Calculated properties

Compound; Symmetry; Case; Theory; Remark; Result; experiment
hexagonal ordered Mg2RhSn0.5Ge0.5(11-20) surface; P-6m2, #187; 11.0 Å slab; AM05; -; work function 3.8 eV; -
AuInTe2; -; neutral Te-on-In antisite in a sheet, 32-atom cell; r²SCAN+D3(BJ); -; "net spin magnetization integrated over the cell 1 μB; highest spin moment of any atom 0.353 μB"; -
trigonal SnSi5; P3m1, #156; neutral Si-on-Sn antisite defect (site 2 of 2), 36-atom supercell, Sn-rich conditions; PBEsol; -; E_f -0.8 eV; -
cubic Ta2WRu; Fm-3m, #225; neutral Ru-on-W antisite defect, 32-atom supercell; PBEsol; -; DOS within ~0.4 eV of E_F 0.512 states/eV per atom; -
C15 TiCo2; Fd-3m; -; r²SCAN-L; -; "DOS within ~0.4 eV of E_F 1.360 states/eV per atom; spin polarisation in the vicinity of the Fermi level -32.44 %; highest spin moment of any atom 1.085 μB"; -
trigonal Ta5VC3; P3m1, #156; neutral Ta vacancy (site 2 of 5), 36-atom simulation cell, with respect to the elemental phases; PET-OMAD-S (machine-learned potential); -; E_f 4.9 eV; -
InCr4NiSe8; I-4m2; -; OFR2; doubtful; "DOS within ~0.4 eV of E_F 0.365 states/eV per atom; spin polarisation in the vicinity of the Fermi level 79.22 %; highest spin moment of any atom 2.994 μB"; -
hexagonal Ru6Ge2Si; P-62m, #189; -; HSE06; -; theoretical E_gap 0.0 eV; -
rhombohedral ordered In0.5Ga0.5Sb; R3m, #160; -; PBEsol; -; DOS within ~0.4 eV of E_F 0.064 states/eV per atom; -
orthorhombic Tl2Au4S3; Pmmn, #59; neutral S-on-Au antisite defect (site 1 of 2), 36-atom supercell; HSE06; -; "average displacement of first-nearest-neighbor atoms away from the defect site 0.156 angstrom; maximum host-atom displacement 0.535 angstrom"; -
monoclinic ordered In0.25Al0.75As0.75Sb0.25(010) surface; Cm, #8; 8.3 Å slab; r2SCAN; -; theoretical E_gap 1.4 eV; -
trigonal Cs3ClBr2; P-3m1, #164; -; r2SCAN; -; "lattice parameter a 5.098 angstrom; length of lattice vector c 12.49 angstrom"; -
HfZrTaS6; P312; sheet, 2 layers; vdW-DF-cx; -; work function 5.4 eV; -
hexagonal Zr5Ge3; P63/mcm, #193; substitutional Sr impurity at the Zr site (8-fold site), 1/20 substitution; PBEsol; -; DOS within ~0.4 eV of E_F 0.572 states/eV per atom; -
cubic AgS2; Pa-3, #205; neutral Ag vacancy, 24-atom supercell; r²SCAN+D4; -; DOS within ~0.4 eV of E_F 0.432 states/eV per atom; -
orthorhombic Ba4P2O(110) surface; Cmce, #64; 16.2 Å slab; vdW-DF-C09; -; electron affinity χ 0.5 eV; -
tetragonal Ag3Al5; P4/mmm, #123; -; r2SCAN; -; volume per atom 16 Å³/atom; -
tetragonal Nb4CrN5(001) surface; I4/m, #87; 8.6 Å slab; HSE12s; -; theoretical E_gap 0.0 eV; -
trigonal RhCu2; P-3m1, #164; -; HSE06; -; theoretical E_gap 0.0 eV; -
Cr5Ir; P4/mmm; Fe substituting for Ir, 1 in 4; r²SCAN+rVV10; doubtful; "DOS within ~0.4 eV of E_F 0.570 states/eV per atom; spin polarisation in the vicinity of the Fermi level 76.81 %; net spin magnetization integrated over the cell 11.15 μB; highest spin moment of any atom 2.703 μB"; -
tetragonal ordered Zr0.5Ti0.5GeTe; P4mm, #99; substitutional Hf impurity at the Zr site, 1/4 substitution; PBEsol; -; "lattice parameter a 3.787 angstrom; length of lattice vector c 8.323 angstrom; average distance from the impurity site to the 9 nearest atoms 2.911 angstrom; ΔV_atom/V_atom -0.224 %"; -
orthorhombic Au4Si(110) surface; C2221, #20; 14.0 Å slab; r2SCAN; doubtful; DOS within ~0.2 eV of E_F 0.162 states/eV per atom; -
Sc2NS; P63/mmc; -; HSE06; doubtful: it includes the strain energy of another functional's geometry; ΔE_f -2.0 eV per atom; -
zinc-blende GaAs; F-43m; V substituting for Ga, 1 in 16; GW (G0W0@r²SCAN); -; "theoretical largest eigenvalue gap in the neighborhood of the Fermi level 1.448 eV; theoretical gap between the highest occupied and lowest unoccupied levels 1.448 eV"; undoped GaAs (F-43m): band gap 1.43 eV (bulk)